crystal	system	method	remark	lower limit of log10 of the uptake rate on oxidised Ru over that on SiO2 (250 °C)	lower limit of log10 of the uptake rate on oxidised Ru over that on SiO2 (400 °C)	lower limit of log10 of the uptake rate on oxidised Ru over that on SiO2 (550 °C)	upper limit of log10 of the uptake rate on oxidised Ru over that on SiO2 (250 °C)	upper limit of log10 of the uptake rate on oxidised Ru over that on SiO2 (400 °C)	upper limit of log10 of the uptake rate on oxidised Ru over that on SiO2 (550 °C)
native-oxide-model Ru(0001) (disordered RuO2 layer, 3.8 OH per nm²) paired against amorphous SiO2 with an OH coverage of 4.1 nm⁻²	initial uptake of MoO2Br2 with no inhibitor, precursor gas at 10 Pa	transition-state theory on rev-vdW-DF2//r2SCAN+rVV10 (no better than guessing on published processes)	this method missed its lab check on sticking probabilities; first steps on ideal surfaces, not a film's selectivity; one patch of a glass that a learned potential made; the limits are for a further step that takes 1 s or no time; the slab has a lower form; this approach missed its lab check on selectivity	3.3	3.6	3.5	6.5	6.0	5.5